DFT-r2SCAN run on La2Y2Lu2O9 (space group P3m1), neutral Lu-on-Y antisite (site 1 of 2), 45-atom cell, from the pure elements finished: defect formation energy = 0.22 eV
DFT-r2SCAN run on SnGeS3Se (space group C2/m, No. 12), S_Ge^{0}, 24-atom supercell, referenced to the pure elements (remark: doubtful: it includes the strain energy of another functional's geometry) finished: defect formation energy = 2.14 eV